According to HSE06, a neutral Pt vacancy (next to 6 Cu and 6 Pt) in Pt3Cu2 (P4/m) (30-atom cell, Pt-rich) (remark: doubtful: it includes the strain energy of another functional's geometry) has a formation energy of 1.40 eV. At the r2SCAN level, the neutral Sb vacancy (V_Sb) (site 2 of 8) in Al2Ga5InSb8 (P1, no. 1) (32-atom cell, μi = μi(pure element)) shows a formation energy of 2.65 eV. At the r²SCAN+D3(BJ) level, a sheet of PdTaF6 (C2/m) (1 layer) shows a density of states within about 0.2 eV of the Fermi energy of 0.606 states/eV per atom. According to PBEsol, the Au6RhZr2(001) surface (C2/m, no. 12) (thickness t = 18.7 Å) has an E_vac − EF of 4.68 eV. According to r2SCAN, Y2C electride (R-3m) has a heat of formation of -0.47 eV atom⁻¹. At the SevenNet-l3i5 (machine-learned potential) level, a Sb-on-Se substitution (Sb_Se) in CdAg2SiS3Se (Cm, no. 8) (1 out of 4) shows a ΔE_sub of 1.31 eV. According to PBEsol, InZnAu2Ba (I-4m2, no. 119) has a calculated electronic band gap of 0.00 eV. At the PBEsol level, the neutral As vacancy (V_As) (5-fold site) in NpAs2 (P4/nmm, no. 129) (calculated in a cell of 24 atoms) shows a density of states within about 0.4 eV of the Fermi energy of 2.033 states/eV per atom, a spin polarisation near the Fermi level of 81.39 %, a total spin magnetic moment of the cell of 25.2 Bohr magnetons and a maximum site-projected spin moment of 3.050 Bohr magnetons. According to r2SCAN, a neutral Cl vacancy in a sheet of AgBrCl (36-atom cell, from the pure elements) has a formation energy of 0.87 eV. At the N12 level, Bi2Sb4Se4Te5 (Cm, no. 8) (remark: doubtful: it includes the strain energy of another functional's geometry) shows a heat of formation of -0.20 eV atom⁻¹. At the rev-vdW-DF2 level, a sheet of MoW2S6 (Cm, no. 8) (1 monolayer) shows an electron affinity (EA) of 4.24 eV. At the HSE06 level, an Ir-on-Nb substitution (Ir_Nb) in VNbO5 (Pnma, no. 62) (1 out of 4) (remark: doubtful: the cell isn't fully relaxed) shows a calculated largest gap near EF of 0.951 eV, a calculated energy gap between occupied and unoccupied states of 0.000 eV, a total spin magnetic moment of the cell of 2 Bohr magnetons and a maximum site-projected spin moment of 0.930 Bohr magnetons. According to r²SCAN+D3(BJ), a sheet of Bi2Te3 has an electron affinity (EA) of 4.15 eV. At the r2SCAN level, the In3Ru(100) surface (P42/mnm, no. 136) (thickness t = 7.0 Å) shows a surface energy σ of 1.46 J/m2. According to PBEsol, InCuSTe (Cc, no. 9) has an average volume per atom of 24.8 A^3/atom. According to vdW-DF-cx, Ir7Ru9 (P3m1, no. 156) has a density of states within about 0.4 eV of the Fermi energy of 0.930 states/eV per atom. According to PBEsol, In2Ag2Au7 (C2/m, no. 12) has a lowest zone-center optical phonon frequency (negative if imaginary) of 27.86 cm⁻¹. According to PBEsol, YZrCoNiAl (Pmm2) has a density of states within about 0.4 eV of the Fermi energy of 0.940 states/eV per atom. According to PBEsol, the (111) surface of Sc3Ga (Pm-3m) (10.0 Å film) has a density of states within about 0.2 eV of the Fermi energy of 1.597 states/eV per atom. At the MACE-MPA-0 (machine-learned potential) level, the Zr4HfC4N(110) surface (I4/mmm, no. 139) (thickness t = 7.0 Å) shows a surface energy σ of 1.97 J/m2. At the PET-OMAD-S (machine-learned potential) level, CdPb3Te4 (Cmmm, no. 65) shows a G_VRH of 19.63 GPa, a Young's modulus E in the Hill approximation of 51.22 GPa, a Poisson's ratio from the Hill-averaged bulk and shear moduli of 0.304, a polycrystalline longitudinal elastic wave velocity vl of 2.930 km s⁻¹, a shear sound speed (polycrystalline) of 1.554 km s⁻¹ and a θD^el of 163.2 K. At the WC level, AgPdF4 (P21/c, no. 14) (remark: doubtful: a missing or small moment may come from starting with too little spin, or none) shows a calculated electronic band gap of 0.00 eV. According to r2SCAN, Pb3GeTe12 (I4/mmm, no. 139) has an average volume per atom of 32.7 A^3/atom. According to PET-OMat-S (machine-learned potential), the Al2ZnSc3(110) surface (P4/mmm, no. 123) (thickness t = 7.0 Å) (remark: doubtful: the cells may differ in a second way, such as a distortion that only some of them made, so their differences needn't come from the stated change) has a surface energy σ of 1.28 J/m2. According to r2SCAN, the Ni(111) surface (Fm-3m, no. 225) (thickness t = 6.0 Å) has a magnetic moment per atom of 0.85 μB/atom. At the OFR2 level, Pd4Sc5Si6 (C2/m, no. 12) shows a density of states within about 0.4 eV of the Fermi energy of 0.320 states/eV per atom. According to PBEsol, SrPdSb (P63/mmc) has a bulk modulus K of 61 GPa. According to LDA, Ta substituting for Mo (next to 6 S) in Mo3ReS6Se2 (Imm2) (1 in 6) (remark: doubtful: it includes the strain energy of another functional's geometry) has a ΔE_sub of -1.91 eV. According to HSE06, the neutral Sc vacancy (V_Sc) (next to 2 As and 4 Te) in Sc4AsTe4 (C2/m, no. 12) (calculated in a cell of 27 atoms) has a density of states within about 0.4 eV of the Fermi energy of 0.038 states/eV per atom. According to rVV10, a sheet of Sn2VS6 (R-3, no. 148) (2 ML) has a density of states within about 0.2 eV of the Fermi energy of 0.286 states/eV per atom. According to r2SCAN, a B-on-Be substitution (B_Be) in Zn3BeSe4 (I-42m, no. 121) (1 out of 4) has an a of 5.573 Å, a unit-cell parameter c of 10.92 Å, an average distance from the impurity site to the 4 nearest atoms of 2.132 Å and a relative change in mean atomic volume of -0.270 %. At the TASK level, GaFeHf4 (P4/mcc, no. 124) shows a density of states within about 0.4 eV of the Fermi energy of 0.822 states/eV per atom.